Calculated properties

C<sub>2</sub>H<sub>6</sub>/hydroxylated m-HfO<sub>2</sub>(001), bridging OH density 7.6 nm⁻² (not dissociated, surface concentration 0.95E14 cm-2) was studied in ωB97M-V//r²SCAN+rVV10 (remark: not checked against measurements), where its E<sub>ads</sub> (negative for stable adsorption) equals -0.36 eV.
Within r²SCAN+rVV10, a regular Hf-O bond near the interface of HfSiO<sub>4</sub> on Si(001) (1.4 Å into the amorphous HfSiO4 from interface 1, the upper (001) face of Si against HfSiO4, total charge 0, reaction: Hf-O + H2 → Hf-H + H-O) (remark: one path at one site in one model; not checked against measurements) is found to have an initial-state energy on the reaction path, measured from the bare neutral site and isolated H<sub>2</sub> of 0.10 eV, a saddle-point energy relative to the neutral site and H<sub>2</sub> at infinite separation of 2.66 eV and a final-state energy relative to the isolated neutral site and gas-phase H<sub>2</sub> of 2.42 eV.
The H–Ti complex (H<sub>i</sub>–Ti<sub>Hf</sub>) in hafnon (HfSiO<sub>4</sub>) (charge 0, spin 1/2, about C1 symmetry, nucleus: O with 1 H at 0.98 Å, 1 Si at 1.69 Å, 1 Ti at 2.28 Å and 1 Hf at 2.44 Å, 2.28 Å from the atom with the most spin) was studied in HSE06, where its ¹⁷O Fermi contact term equals 2.98 MHz, its axial component of the ¹⁷O hyperfine tensor, (A∥ − A<sub>iso</sub>)/2 equals -0.58 MHz, its ¹⁷O NQCC equals -5.99 MHz, its nuclear quadrupole coupling asymmetry η equals 0.76, its atomic spin population (Voronoi partitioning) equals 0.006 electrons and its integrated p spin density inside the atomic PAW sphere equals -0.002 electrons.
a bilayer van der Waals heterostructure of MgBr<sub>2</sub> on HfSe<sub>2</sub> with parallel AbC AbC stacking (sites labeled bottom to top, uppercase for anions and lowercase for cations, strained to the same lattice parameter) was studied in rev-vdW-DF2 (remark: not checked against measurements), where its potential step ΔV (upper minus lower vacuum) equals 130.4 mV, its rigid-layer shear mode frequency equals 14.8 cm^-1 and its rigid-layer compressional mode frequency equals 29.6 cm^-1.
the reaction CH3NC* → CH3N* + C* on Sc/Si-terminated ScSi(010) (axes c < a < b) was studied in r²SCAN+rVV10//rev-vdW-DF2 (remark: not checked against measurements), where its ΔE of reaction with adsorbates at infinite separation equals 0.59 eV.
The etch step (*O)SiF3 + F(g) → *O• + SiF4(g) (F• breaking the last Si-O back bond, from the Si side; once the site has reacted with 1 HF) on α-quartz SiO<sub>2</sub>(0001) surface with a coverage of 9.7 F per nm² (1.44 nm² surface cell) was studied in RPBE//r²SCAN+rVV10 (remark: r2SCAN+rVV10 missed its lab check on barriers; semilocal DFT tends to lower or remove radicals' barriers), where its E(TS) − E(adsorbed state) equals 0.17 eV, its E<sub>TS</sub> relative to the separated reactants equals 0.16 eV, its reverse activation energy from the adsorbed products equals 1.44 eV and its overall barrier including desorption (largest rise from any state to a later one) equals 0.17 eV.
An O atom (bonded to 1 In, 1 Ga and 1 Zn; 3.04 Å from the defect) at an O vacancy holding two H (charge +2; as one H on metal and a hydroxyl; the missing O was bonded to 1 Ga and 3 Zn; nearest metals Zn at 1.9 Å, Zn at 2.0 Å, Zn at 2.3 Å, Ga at 3.1 Å and Zn at 3.4 Å) in a-In–Ga–Zn–O with cation ratio In:Ga:Zn = 2:1:3 was studied in HSE06 on r²SCAN geometries (remark: such values missed their lab check; a learned potential made the glass), where its oxygen-17 quadrupolar coupling C_Q equals 5.83 MHz.
A C atom (bonded to H and 2 C; one of 5 alike) of intact adsorbed aniline on bare β-Si3N4(10-10) (coverage 0.76 per nm²) was studied in r²SCAN+rVV10 (remark: at best metastable, as a reacted form is lower; a bond of the surface opens), where its C-H bond distance equals 1.09 angstrom, its C-C bond length (min) equals 1.38 angstrom, its max. C-C bond distance equals 1.39 angstrom and its height above the topmost non-hydrogen atom of the adsorbate-free surface equals 2.5 angstrom.
solid CuGa2(C5H10O2)2(tBu)4 (C5H10O2 has SMILES CC(C)(C[O-])C[O-]) (molecular solid with P-1 symmetry, 3-formula-unit primitive cell, idealized ordered version of a disordered crystal) was studied in rev-vdW-DF2 (remark: this method missed its lab check on differences between like compounds; this functional's sublimation energies depend on the pseudopotentials), where its E<sub>sub</sub> (no ZPE or thermal corrections) equals 143.5 kJ/mol, its molar enthalpy of sublimation at T = 298 K, taken as the electronic sublimation energy minus 2RT equals 138.5 kJ/mol, its E(unrelaxed isolated molecule) − E(crystal per molecule) equals 152.5 kJ/mol and its energy of the gas-phase optimised molecule relative to the isolated molecule in its crystal conformation equals -9.0 kJ/mol.
A Zn atom (bonded to 3 O; to 4 O without the defect; 2.14 Å from the defect) at an O vacancy with two H 3.4 and 5.8 Å away (charge +2; as one H on metal and a hydroxyl; the missing O was bonded to 2 Ga and 1 Zn; the metals nearest to the vacant site are Ga at 1.7 Å, Ga at 2.0 Å, Zn at 2.2 Å, Ga at 3.3 Å and Zn at 3.4 Å) in amorphous ternary oxide containing gallium and zinc in a mole ratio of 2 to 1 was studied in HSE06 on r²SCAN geometries (remark: such values missed their lab check; a learned potential made the glass; includes a lasting rearrangement of the glass), where its ⁶⁷Zn NQCC (C_Q) equals 52.0 MHz.
Sb migration by the vacancy mechanism in Ti2N (P42/mnm) (on Ti's site, paired with a vacancy of Ti) was studied in RPBE on r²SCAN geometries (remark: not checked against measurements; may not be converged with the cell's size; the host rearranges differently round the pair and the lone vacancy), where its solute–vacancy binding energy (positive = attractive) equals 2.19 eV.
Within optB88-vdW//rev-vdW-DF2, the reaction Ru(CH2CHCHCH2)(PhEt)* → Ru(cyclo[C(CHCH3)CHCHCHCHCH])(CH2CHCHCH2)* + H* on Ru(0001) precovered with 3.8 NH per nm² (1.59 nm² cell, PhEt: ethylbenzene) (remark: the same calculation in rev-vdW-DF2 missed its lab check on clean surfaces' barriers; a bond is so stretched that an adsorbate may be little more than its pieces) is found to have a barrier height from the adsorbed reactant to the transition state of 0.45 eV.
Within HSE06 on r²SCAN geometries, In_P at the In core of the 30° Shockley partial dislocation in InP (F-43m) (Burgers vector 1/6⟨112⟩, line along ⟨110⟩, glide plane (111), core structure: glide set, with its core atoms paired along the line, one defect per 16.7 Å of line) (remark: not checked against measurements) is found to have a lowest-formation-energy charge state in the dislocation core, E<sub>F</sub> − E<sub>V</sub> = 65% of E<sub>g</sub> of 0.00 e, a lowest-formation-energy charge state in the bulk crystal, E<sub>F</sub> − E<sub>V</sub> = 65% of E<sub>g</sub> of 0.00 e, a bulk defect level (+2/+1) above E<sub>v</sub> of 0.18 eV, a bulk defect level (+1/0) above E<sub>v</sub> of 0.73 eV, a bulk defect level (0/-1) above E<sub>v</sub> of 0.97 eV and a bulk defect level (-1/-2) above E<sub>v</sub> of 1.29 eV.
The F–Fe complex (F<sub>i</sub>–Fe<sub>Ga</sub>) in wurtzite GaN (P6<sub>3</sub>mc) (total magnetic moment 4 μB for q = 0 and 5 μB for q = -1) was studied in r2SCAN (remark: the same atoms are lower as another defect; this method missed its lab check), where its trap level E<sub>t</sub> − E<sub>v</sub> (-/0) equals 0.98 eV and its trap depth E<sub>c</sub> − E<sub>t</sub> (-/0) equals 1.38 eV.
near-interface trivalent silicon (two Si back bonds, one O back bond), SiO<sub>2</sub> on Si(001) (1.2 Å into the Si from interface 1, total charge 0, reaction: Si-H + HCl → Si-Cl + H2) was studied in HSE06 (remark: one path at one site in one model; the reactants have a lower arrangement; not checked against measurements), where its forward activation energy equals 0.92 eV and its reaction energy (negative = exothermic) equals -1.33 eV.
An O atom (bonded to 3 In and 1 Ga at 2.01 to 2.29 Å) in amorphous ternary oxide containing indium and gallium in a mole ratio of 1 to 1 (quenched structure 8, no defects) was studied in r²SCAN with semicore states (remark: such values missed their lab check; a learned potential made the glass), where its oxygen-17 quadrupolar coupling C_Q equals -2.73 MHz.
an O vacancy defect near the interface of an amorphous SiO<sub>2</sub> film with a β-Ga<sub>2</sub>O<sub>3</sub>(010) substrate (β-Ga<sub>2</sub>O<sub>3</sub> side of interface 1, 3.7 Å deep, site bound to 3 Ga atoms) was studied in TASK (remark: one site in one model; the same calculation in HSE06 missed its lab check), where its U_eff = E(q+1) + E(q−1) − 2E(q) at q = +1 equals -0.37 eV.
A P-on-O substitution in wurtzite ZnO (total magnetic moment 1 μB for q = +4 and 0 μB for q = +3) was studied in HISS (remark: it has rearranged away from the named sites; one charge is never the lowest (negative U); the same atoms are lower as another defect; an unsure charge correction), where its total mass-weighted distortion ΔQ (+4/+3) equals 8.78 amu^½ Å and its maximum atomic displacement between charge states +4 and +3 equals 0.92 angstrom.
Within harmonic transition-state theory on r²SCAN+rVV10//rev-vdW-DF2, the reaction NH2NH* → NH2N* + H* on Ir(100) (remark: the same calculation in rev-vdW-DF2 missed its lab check on barriers) is found to have a log10 k<sub>fwd</sub> (s⁻¹) at 200 °C of 3.5, a log10 k<sub>fwd</sub> (s⁻¹) at 300 °C of 5.4, a log10 k<sub>fwd</sub> (s⁻¹) at 400 °C of 6.8 and a lg(k<sub>rev</sub>/s⁻¹) at 300 °C, site-normalised, unit coverages of 1.7.
Within HSE06 on r²SCAN geometries, an O atom (bonded to 1 In and 3 Zn; 2.64 Å from the defect) at two interstitial H from a split H2 (charge 0; as one H on metal and a hydroxyl; the metals nearest to either H are Zn at 1.6 Å, Zn at 2.4 Å, Zn at 2.4 Å, Zn at 2.5 Å and In at 2.6 Å) in amorphous ternary oxide containing indium and zinc in a mole ratio of 1 to 2 (remark: such values missed their lab check; a learned potential made the glass) is found to have an oxygen-17 quadrupolar coupling C_Q of -2.26 MHz.
Within ωB97M-V/C-PCM//B3LYP-D4, the aqueous-phase oxidation of GeH<sub>2</sub>(SiH<sub>3</sub>)-SiH<sub>3</sub> (a model cluster for SiGe) with H<sub>2</sub>O<sub>2</sub> at the Ge-Si bond (stepwise oxidative pathway, 1 M etchant, 4 added explicit waters) (remark: this method missed its lab check; no saddle was found, so a constrained structure stands in for it) is found to have a Gibbs free energy change at 25 °C from the separated reactants to transition state 1 (Si-O bond-forming step) of 111.3 kJ/mol.
Within r²SCAN+rVV10, the etch step (*NH)2(*O)Si(OH) + H2O(g) + H2O(g) → (*NH)2Si(OH)2 + *OH + H2O(g) (H2O breaking the Si-O back bond, with a second H2O as the proton's relay) on amorphous Si<sub>2</sub>N<sub>2</sub>O surface with 1.7 NH<sub>2</sub>/nm², 3.4 OH/nm² and 3.4 NH/nm² (cleavage of the 1.66 Å bond of the Si initially coordinated by O at 1.62 and 1.66 Å and N at 1.70 and 1.73 Å, cell area 1.18 nm²) (remark: not checked against measurements; one patch of a glass that a learned potential made; one site of one small amorphous model; the surface is metastable, as it has a lower form) is found to have a coadsorption energy E<sub>coads</sub> of both reactant molecules (negative = bound) of -1.48 eV.
Within HSE06-D3(BJ)//r²SCAN+rVV10, the reaction C(CH3)3* → H* + CH2C(CH3)2(g) (β-hydride elimination; the group's β H atom goes to the Ga atom that bore the alkyl) at two bonded surface atoms (Ga-C(CH3)3 and bare As) on GaAs (110) surface, otherwise clean (1.35 nm² surface cell) (remark: not checked against measurements; the surface rearranged as it relaxed) is found to have a net reaction energy to the desorbed, separated products of 1.26 eV, an energy of reaction to the adsorbed products (desorption not included) of 0.81 eV and an energy needed to release the adsorbed product into the gas phase of 0.46 eV.
An N atom (bonded to 2 C and Zr, and to W of the surface; one of 3 alike) of intact adsorbed Zr(NMe2)4 on adsorbate-free W(110) (surface coverage 0.88 nm⁻²) was studied in RPBE ΔSCF on r²SCAN+rVV10 geometries (remark: its lab check passed, but had no case like this; at best metastable, as a reacted form is lower), where its N 1s BE (vs. E<sub>F</sub>, one-point calibration to experiment) equals 398.66 eV.